First-principles data

r²SCAN+U+rVV10 run on RuCrSbO7 (P-1) (remark: the magnetic order is undecided) finished: net magnetic moment μ = 0.0 μ_B/atom
r²SCAN+rVV10 run on Cu2O5Se (C2/m) finished: largest local moment = 0.64 Bohr magnetons, saturation magnetisation μ_0M_s = 0.00 T, magnetic energy difference ΔE = E_other − EFM (lowest-energy other order) = -16.9 meV per magnetic atom
r2SCAN run on Cr3VB8 (R-3m) finished: volumetric mass density = 5.14 g cm⁻³, energy above the convex hull of competing phases = 37 meV per atom, cohesive energy of the solid = 5.81 eV/atom, density of states at the Fermi level = 0.31 per eV per atom
G0W0 with the Wannier-Mott model (from r²SCAN) run on Li5Mg3GeN5 (P1) (remark: with the binding by the Wannier-Mott model) finished: calculated optical gap E_opt from G_0W_0 plus the Bethe-Salpeter equation = 3.96 eV
r2SCAN run on Sc2SrSiO6 (P212121) finished: formation energy = -3.5 eV/atom
r²SCAN+rVV10 run on Ni3Si2Te2 (R-3m), no spin finished: formation energy = -0.2 eV/atom
r2SCAN run on PtZr4Si4 (P21/c), (1 0 0) facet finished: surface energy γ = 1.6 J m⁻²
r2SCAN run on Cs7CNCl6 (P1) finished: shear modulus G = 8 GPa, modulus of elasticity = 21 GPa
PBEsol+DMFT at 600 K with U = 8.8 eV, paramagnetic run on Cu8O11 (Fdd2), u: 8.8, double counting: following, bands: pbesol, kelvin: 600 finished: paramagnetic DMFT band gap = 0.0 eV, DMFT mass enhancement = 1.59, DMFT Sommerfeld coefficient per mole of formula units = 29.7 mJ/(mol K²), max. long-lived local moment mz (DMFT, PM phase) = 0.26 Bohr magnetons, largest single-axis instantaneous local moment from dynamical mean-field theory = 0.87 Bohr magnetons
HSE06 fit to orders, Monte Carlo run on FeCo2SbO6 (R3), transition: Curie finished: Curie temperature from HSE06 energy mapping = 171 K
r²SCAN+rVV10 run on SiAs2Se7 (P21/c) finished: calculated minimum direct band gap = 1.36 eV
r²SCAN+rVV10 run on NiBiO2F (Cm) finished: shear modulus G = 42 GPa, modulus of elasticity = 110 GPa
r2SCAN run on MoSc3N5 (P1) finished: formation energy = -1.5 eV/atom
r²SCAN+U run on Cr2AgNa2O8 (P21/c) finished: shear modulus G = 12 GPa, modulus of elasticity = 30 GPa
r2SCAN run on CaW4O12 (Im-3m) finished: volume = 13 Å^3/atom
r²SCAN+U run on MoNbBa2O6 (Fm-3m) finished: volumetric mass density = 6.67 g cm⁻³, energy above the convex hull of competing phases = -66 meV per atom
r2SCAN run on GeNbO (P-421m) (remark: the magnetic order is undecided) finished: largest local moment = 0.14 Bohr magnetons, saturation magnetisation μ_0M_s = 0.02 T, abs(P(EF)) = 26 %, magnetic energy difference ΔE = E_other − EFM (lowest-energy other order) = 2 meV per magnetic atom
r²SCAN+U run on MnO2 (Pbcn) finished: volumetric mass density = 5.28 g cm⁻³ [expt.: MnO2 (pyrolusite, P42/mnm): density 5.203 g/cm³ (X-ray)]
r2SCAN run on AgIr2Cr (C2/m) finished: largest local moment = 2.67 Bohr magnetons, saturation magnetisation μ_0M_s = 0.00 T, abs(P(EF)) = 0.00 %
r²SCAN+rVV10 run on InCo2AgTe6 (P1) finished: calculated electronic band gap = 0.0 eV
r²SCAN+rVV10 run on TeSeO (P1) finished: volume = 23 Å^3/atom
r²SCAN+rVV10 run on wurtzite HgSe (P63mc), (21-30) facet finished: surface energy γ = 0.3 J m⁻²
LDA run on Cr5NaC9Se8 (C2/m) finished: net magnetic moment μ = 0.0 μ_B/atom
r2SCAN run on TaCuBa2Te5 (Pm) finished: formation energy = -1.1 eV/atom